First-principles data

## rhombohedral BBe<sub>7</sub>P<sub>3</sub> (R3m)
r²SCAN results
formation energy: -0.18 eV/atom

## monoclinic cesium cobalt sulfide (CsCoS<sub>2</sub>) (C2/c)
r²SCAN results
formation energy: -0.86 eV/atom

## Co3PdF12 (C2/c)
r2SCAN+U results
formation energy: -1.96 eV/atom

## orthorhombic barium beryllium oxide (BaBe<sub>4</sub>O<sub>5</sub>) (Cmcm)
r²SCAN results
formation energy: -2.83 eV/atom

## tetragonal lithium magnesium manganese telluride (LiMgMn<sub>2</sub>Te<sub>4</sub>) (I-4)
r²SCAN results
formation energy: -0.71 eV/atom

## InNbO3 (C2/m)
GGA-PBE results
formation energy: -2.11 eV/atom

## rhombohedral Cl<sub>4</sub>SeSr<sub>3</sub> (R-3m)
GGA-PBE results
formation energy: -2.40 eV/atom

## cubic titanium nickel silicide (TiNi<sub>6</sub>Si) (Fm-3m)
r²SCAN results
formation energy: -0.40 eV/atom

## Li6Mn2O5 (Immm)
r²SCAN results
formation energy: -1.94 eV/atom

## tetragonal sodium yttrium beryllium fluoride (NaYBe<sub>2</sub>F<sub>8</sub>) (I-4)
HSE06 results
formation energy: -3.63 eV/atom

## TbNiAs (P63/mmc)
GGA-PBE results
formation energy: -1.06 eV/atom

## Ag2BaGaTe4 (I-42m)
r²SCAN results
formation energy: -0.69 eV/atom

## cubic iron gallium hydride (Fe<sub>3</sub>GaH) (Pm-3m)
r²SCAN results
formation energy: -0.09 eV/atom

## Co3Be4P (R-3m)
r²SCAN results
formation energy: -0.25 eV/atom

## monoclinic strontium lead bromide (SrPbBr<sub>4</sub>) (P2<sub>1</sub>)
r2SCAN+rVV10 results
formation energy: -1.73 eV/atom

## orthorhombic cobalt palladium telluride (CoPd<sub>2</sub>Te<sub>2</sub>) (Ibam)
r²SCAN results
formation energy: -0.23 eV/atom

## L12 MnPt3 (Pm-3m)
r²SCAN results
formation energy: -0.52 eV/atom

## Sr₂EuTaO₆ (R3̄)
r²SCAN results
formation energy: -3.25 eV/atom

## orthorhombic La-Ni-Pt compound La<sub>2</sub>NiPt (Amm2)
r²SCAN results
formation energy: -0.76 eV/atom

## KPdReO5 (Imma)
r²SCAN results
formation energy: -1.51 eV/atom

## GdMgAu2 (Fm-3m)
GGA-PBE results
formation energy: -0.76 eV/atom

## B82 InNi<sub>2</sub>
r²SCAN results
formation energy: -0.01 eV/atom

## SrCu6 (P-31m)
r²SCAN results
formation energy: 0.05 eV/atom

## triclinic magnesium iron titanium oxide (Mg<sub>3</sub>Fe<sub>3</sub>Ti<sub>2</sub>O<sub>12</sub>) (P1)
r²SCAN results
formation energy: -2.52 eV/atom

## orthorhombic lithium manganese chloride (LiMnCl<sub>4</sub>) (Fdd2)
r2SCAN+U+rVV10 results
formation energy: -1.51 eV/atom

## PbLu2Se4 (I41/amd)
HSE06+D3 results
formation energy: -1.59 eV/atom

## monoclinic sodium tin selenide (Na<sub>6</sub>Sn<sub>2</sub>Se<sub>7</sub>) (C2/c)
r2SCAN+rVV10 results
formation energy: -1.01 eV/atom

## Cu2CrO4 (I41/amd)
GGA-PBE results
formation energy: -1.18 eV/atom

## PtCuAl (P4/nmm)
r²SCAN results
formation energy: -0.56 eV/atom

## tetragonal calcium europium aluminum oxide (CaEuAlO<sub>4</sub>) (I4mm)
r²SCAN results
formation energy: -3.25 eV/atom

## monoclinic lithium iron chromium oxide (Li<sub>3</sub>FeCr<sub>3</sub>O<sub>8</sub>) (C2/m)
r2SCAN+U results
formation energy: -2.18 eV/atom

## Mg2NiRhO6 (R3)
r2SCAN+U results
formation energy: -1.71 eV/atom